Calculated properties

With DFT (PBEsol), we obtain for MgZrPtAg [F4̄3m] an elastic constant C44 of 53.12 GPa, a Poisson's ratio (Hill average) of 0.370, a longitudinal speed of sound in a polycrystal of 4.330 km/s, a transverse speed of sound in a polycrystal of 1.965 km/s and an elastic Debye temperature of 253.4 K.
Calculations on TiNbMo₄ [F4̄3m] with MACE-MPA-0 (machine-learned potential) yield a formation energy of 0.03 eV/atom.
With DFT-LDA, we obtain for zinc-blende SiGe [F-43m] a volume of 20.6 Å³/atom.
Calculations on Ga5N2As3 [R3m] (at 9 GPa) with r2SCAN+D3(BJ)-ATM yield a volume of 16.4 Å³/atom.
Calculations on Li₂PbGeS₃Se [Cm] (+2% (010) biaxial strain) with HISS yield a calculated smallest direct gap of 3.299 eV.
Calculations on Cr₂Rh [Fd3̄m] with HSE06 hybrid DFT yield a volume of 11.9 Å³/atom.
Calculations on Ni₄SiAs₃ [P6̄m2] with DFT (PBEsol) yield a lowest optical phonon at the zone centre (negative if imaginary) of 85.35 cm⁻¹.
With PET-OMAD-S+D3(BJ) (machine-learned potential), we obtain for Mg₃Te₂S [Cm] a shear modulus (Hill average) of 11.32 GPa, a Young's modulus (Hill average) of 29.96 GPa, a highest zone-centre vibration of the computed cell of 348.1 cm⁻¹ and a Poisson's ratio (Hill average) of 0.324.
With HSE06 hybrid DFT, we obtain for Sc₃ZnC [P6₃/m] (with the lattice vectors of Sc₃ZnO) a density of states within about 0.2 eV of the Fermi level of 0.518 states/eV per atom.
Calculations on VMnRu₂ [P4/mmm] with HSE06 hybrid DFT yield a net magnetic moment of 1.03 μB/atom.
With DFT-LDA, we obtain for La₃YIn₂Se₃S₃ [Cm] a density of states within about 0.4 eV of the Fermi level of 0.482 states/eV per atom.
With r2SCAN+rVV10, we obtain for Ca₃SeO₆ [R3̄] a hole mass (harmonic mean over directions) of 2.277 m_e.